ordered In0.5Ga0.5BP2 in No. 38, neutral native gallium interstitial, 32-atom supercell, elemental reference states by DFT (PBEsol) → defect formation enthalpy ΔHf 2.78 eV
WAl3 in C2/m, neutral H interstitial, 32-atom cell, W-rich by HSE06 hybrid DFT (remark: doubtful: it includes the strain energy of another functional's geometry) → defect formation enthalpy ΔHf 0.63 eV
K2Te5 in No. 12, neutral copper at an interstitial site, 28-atom supercell, K-rich conditions by DFT-LDA (remark: doubtful: it includes the strain energy of another functional's geometry) → defect formation enthalpy ΔHf 0.17 eV
Mg3Pt12Bi in No. 123, neutral platinum vacancy (site 5 of 5), 32-atom supercell, elemental reference states by PET-OMAD-S (machine-learned potential) → defect formation enthalpy ΔHf 0.76 eV
NbVI6 in P-31m, neutral V-on-I antisite, 24-atom cell, from the pure elements by r²SCAN+D3(BJ)-ATM (remark: doubtful: the cell isn't fully relaxed) → defect formation enthalpy ΔHf 3.93 eV
Ta7Cr in No. 166, neutral tantalum vacancy (site 1 of 3), 32-atom supercell, Cr-rich conditions by r²SCAN+rVV10 → defect formation enthalpy ΔHf 3.69 eV
Mg2Sc3Pd3 in P63/mcm, neutral Pd-on-Mg antisite, 32-atom cell, from the pure elements by HSE06 hybrid DFT (remark: doubtful: it includes the strain energy of another functional's geometry) → defect formation enthalpy ΔHf -0.70 eV
BeAl2Te4 in No. 82, neutral xenon at an interstitial site, 35-atom supercell, elemental reference states by HSE06 hybrid DFT (remark: doubtful: it includes the strain energy of another functional's geometry) → defect formation enthalpy ΔHf 4.86 eV
FeCuBi2O6 in R3, neutral Cu vacancy, 40-atom cell, from the pure elements by DFT (PBEsol) (remark: not the ground state) → defect formation enthalpy ΔHf 0.96 eV
ordered PtSe1.8Te0.2 in No. 1, neutral antisite platinum on the selenium sublattice (site 7 of 9), 30-atom supercell, elemental reference states by rVV10 → defect formation enthalpy ΔHf 1.02 eV
KH3O2 in No. 14, neutral hydrogen vacancy (site 1 of 3), 24-atom supercell, elemental reference states by TM (remark: doubtful: it includes the strain energy of another functional's geometry) → defect formation enthalpy ΔHf 2.66 eV
Gd3CuSnS7 in No. 173, neutral gadolinium vacancy, 24-atom supercell, elemental reference states by r2SCAN meta-GGA (remark: doubtful: it includes the strain energy of another functional's geometry) → defect formation enthalpy ΔHf 8.51 eV
MgZn2S2Se in No. 8, neutral zinc vacancy (next to 2 S and 2 Se), 36-atom supercell, elemental reference states by r²SCAN+rVV10 → defect formation enthalpy ΔHf 4.41 eV
TaCu3Zn2 in No. 123, neutral antisite zinc on the copper sublattice (14-fold site), 24-atom supercell, elemental reference states by SG4 (remark: doubtful: it includes the strain energy of another functional's geometry) → defect formation enthalpy ΔHf 0.10 eV
Ti7CN6 in C2/m, neutral Ti vacancy (site 3 of 4), 42-atom cell, from the pure elements by HSE06 hybrid DFT (remark: doubtful: it includes the strain energy of another functional's geometry) → defect formation enthalpy ΔHf 2.86 eV
KTl2TaSe4 in No. 121, neutral antisite thallium on the tantalum sublattice, 32-atom supercell, elemental reference states by HSE06 hybrid DFT (remark: doubtful: it includes the strain energy of another functional's geometry) → defect formation enthalpy ΔHf 4.67 eV
BaCa3Se4 in P63/mmc, neutral Se vacancy (next to 3 Ba and 3 Ca), 48-atom cell, from the pure elements by DFT (PBEsol) → defect formation enthalpy ΔHf 4.45 eV
Hg2Zn5Se2Te5 in No. 1, neutral mercury vacancy (next to 1 Se and 3 Te), 28-atom supercell, elemental reference states by MACE-MPA-0 (machine-learned potential) → defect formation enthalpy ΔHf 0.79 eV
NaInGe2O6 in No. 15, neutral oxygen vacancy (2-fold site), 40-atom supercell, elemental reference states by SevenNet-0+D3(BJ) (machine-learned potential) → defect formation enthalpy ΔHf 3.92 eV
ordered In0.875Ga0.125As0.875Sb0.125 in No. 8, neutral antisite indium on the arsenic sublattice (site 5 of 5), 32-atom supercell, elemental reference states by r2SCAN meta-GGA (remark: doubtful) → defect formation enthalpy ΔHf 2.19 eV
RuCoAl in No. 216, neutral aluminum vacancy, 24-atom supercell, elemental reference states by DFT (PBEsol) → defect formation enthalpy ΔHf 0.50 eV
Cs2As3 in Fmmm, neutral Cs interstitial, 30-atom cell, Cs-rich by SevenNet-0+D3(BJ) (machine-learned potential) → defect formation enthalpy ΔHf -0.47 eV
SnGe3 in C2, neutral Sn vacancy (site 1 of 2), 36-atom cell, Sn-rich by PET-OMat-S (machine-learned potential) → defect formation enthalpy ΔHf 2.22 eV
WMoIrRh in No. 47, neutral iridium vacancy, 32-atom supercell, elemental reference states by DFT-LDA (remark: doubtful: it includes the strain energy of another functional's geometry) → defect formation enthalpy ΔHf 4.47 eV